the decomposition of surface-bound CNH2 to surface-bound CNH and hydrogen adatom on Co(0001) was studied in harmonic transition-state theory on rev-vdW-DF2 (remark: this method missed its lab check on barriers), where its 200 °C forward rate constant, log10(k/s⁻¹) equals 1.4, its 300 °C forward rate constant, log10(k/s⁻¹) equals 3.3, its 400 °C forward rate constant, log10(k/s⁻¹) equals 4.6 and its log10 of the reverse rate constant in s⁻¹ at 300 °C, per site at unit coverages equals 3.5.

Within harmonic transition-state theory on rev-vdW-DF2, the reaction Ru(C2H5)Cp(CO)2* → Ru(C2H5)Cp(CO)* + CO* on Ru(0001) (remark: this method missed its lab check on barriers) is found to have a 200 °C forward rate constant, log10(k/s⁻¹) of 12.2, a 300 °C forward rate constant, log10(k/s⁻¹) of 12.4, a 400 °C forward rate constant, log10(k/s⁻¹) of 12.6, a log10 of the reverse rate constant in s⁻¹ at 300 °C, per site at unit coverages of 5.9 and a log10 of the reactive sticking probability at 300 °C of 0.0.

the reaction Mo((CH3)3CN)2* → Mo(CH3C(CH2)(CH3)N)((CH3)3CN)* + H* on Si-terminated hexagonal MoSi2(10-11) was studied in harmonic transition-state theory on rev-vdW-DF2 (remark: this method missed its lab check on barriers), where its 200 °C forward rate constant, log10(k/s⁻¹) equals 0.3, its 300 °C forward rate constant, log10(k/s⁻¹) equals 2.5, its 400 °C forward rate constant, log10(k/s⁻¹) equals 4.1 and its log10 of the reverse rate constant in s⁻¹ at 300 °C, per site at unit coverages equals -0.6.

the reaction TaCl5* + SiH3* → TaCl4* + SiH3Cl* on Si-terminated TaSi2(10-12) was studied in harmonic transition-state theory on RPBE//rev-vdW-DF2 (remark: the barrier may be far too high, as the path may not begin at the reactant's lowest pose; further bonds break past the saddle), where its log10 of the forward rate coefficient in s⁻¹ per surface site at 200 °C, for unit coverages of the reactants equals 1.0, its log10 of the forward rate coefficient in s⁻¹ per surface site at 300 °C, for unit coverages of the reactants equals 3.1, its log10 of the forward rate coefficient in s⁻¹ per surface site at 400 °C, for unit coverages of the reactants equals 4.6 and its log10 of the reverse rate constant in s⁻¹ at 300 °C, per site at unit coverages equals 2.0.

Within harmonic transition-state theory on optB88-vdW//rev-vdW-DF2, the reaction Mo(PhEt)* → Mo(cyclo[C(CHCH3)CHCHCHCHCH])* + H* on Mo(321) (PhEt: ethylbenzene) (remark: the same calculation in rev-vdW-DF2 missed its lab check on barriers; the barrier may be too low, as DFT didn't follow the whole path) is found to have a 200 °C forward rate constant, log10(k/s⁻¹) of 10.7, a 300 °C forward rate constant, log10(k/s⁻¹) of 11.2, a 400 °C forward rate constant, log10(k/s⁻¹) of 11.6 and a log10 of the reverse rate constant in s⁻¹ at 300 °C, per site at unit coverages of 4.9.

Within harmonic transition-state theory on r2SCAN+rVV10//rev-vdW-DF2, the reaction AlH(hfac)* → AlH* + hfac* on Rh(111) (hfac: hexafluoroacetylacetonate) (remark: the same calculation in rev-vdW-DF2 missed its lab check on barriers; only an estimate, as no saddle converged; the slab's lower magnetic state isn't used) is found to have a 200 °C forward rate constant, log10(k/s⁻¹) of -6.2, a 300 °C forward rate constant, log10(k/s⁻¹) of -2.8, a 400 °C forward rate constant, log10(k/s⁻¹) of -0.4 and a log10 of the reverse rate constant in s⁻¹ at 300 °C, per site at unit coverages of 9.5.

the reaction Sc(cyclo[C(CH2)CHCHCHCH])* → Sc* + cyclo[C(CH2)CHCHCHCH]* on Al/Sc-terminated Al3Sc(111) precovered with 12.1 N per nm² (1.16 nm² cell) was studied in harmonic transition-state theory on optB88-vdW//rev-vdW-DF2 (remark: the same calculation in rev-vdW-DF2 missed its lab check on clean surfaces' barriers; the surface itself rearranges; the layer rearranges into a lower form than its reference; the layer has a lower arrangement that the search missed; counts from the reactant's rearranged layer; the top may be too high, as its layer is in a higher form than the reactant's; may include a further rebuilding of the surface), where its 200 °C forward rate constant, log10(k/s⁻¹) equals -15.7, its 300 °C forward rate constant, log10(k/s⁻¹) equals -10.7 and its 400 °C forward rate constant, log10(k/s⁻¹) equals -7.2.

the surface reaction IrCl(CO)3(ads) + AlH2(ads) → Ir(CO)3(ads) + AlH2Cl(ads) on Ir(111) was studied in harmonic transition-state theory on optB88-vdW//rev-vdW-DF2 (remark: the same calculation in rev-vdW-DF2 missed its lab check on barriers; a bond is so stretched that an adsorbate may be little more than its pieces), where its log10 of the forward rate coefficient in s⁻¹ per surface site at 200 °C, for unit coverages of the reactants equals 9.6, its log10 of the forward rate coefficient in s⁻¹ per surface site at 300 °C, for unit coverages of the reactants equals 10.2, its log10 of the forward rate coefficient in s⁻¹ per surface site at 400 °C, for unit coverages of the reactants equals 10.5 and its log10 of the reverse rate constant in s⁻¹ at 300 °C, per site at unit coverages equals -1.3.

Within harmonic transition-state theory on optB88-vdW//rev-vdW-DF2, the reaction IrF6* + Si* → IrF5* + SiF* on Si-terminated IrSi(011) (axes b < a < c) (remark: the same calculation in rev-vdW-DF2 missed its lab check on barriers; the path may rise further; only an estimate, as no saddle converged; further bonds break past the saddle) is found to have a log10 of the forward rate coefficient in s⁻¹ per surface site at 200 °C, for unit coverages of the reactants of 9.2, a log10 of the forward rate coefficient in s⁻¹ per surface site at 300 °C, for unit coverages of the reactants of 9.8, a log10 of the forward rate coefficient in s⁻¹ per surface site at 400 °C, for unit coverages of the reactants of 10.2 and a log10 of the reverse rate constant in s⁻¹ at 300 °C, per site at unit coverages of -11.1.

Within harmonic transition-state theory on r2SCAN+rVV10//rev-vdW-DF2, CHCHCHC(ads) → CCHCHC(ads) + H(ads) on Si-terminated NbSi2(10-12) (remark: the same calculation in rev-vdW-DF2 missed its lab check on barriers) is found to have a 200 °C forward rate constant, log10(k/s⁻¹) of 4.2, a 300 °C forward rate constant, log10(k/s⁻¹) of 5.7, a 400 °C forward rate constant, log10(k/s⁻¹) of 6.8 and a log10 of the reverse rate constant in s⁻¹ at 300 °C, per site at unit coverages of 4.6.

the reaction N2* → 2 N* on Si-terminated C49-TiSi2(021) (axes a < c < b) was studied in harmonic transition-state theory on optB88-vdW//rev-vdW-DF2 (remark: the same calculation in rev-vdW-DF2 missed its lab check on barriers), where its 200 °C forward rate constant, log10(k/s⁻¹) equals 12.5, its 300 °C forward rate constant, log10(k/s⁻¹) equals 12.7, its 400 °C forward rate constant, log10(k/s⁻¹) equals 12.8, its log10 of the reverse rate constant in s⁻¹ at 300 °C, per site at unit coverages equals -9.6 and its log10 of the reactive sticking probability at 300 °C equals -1.6.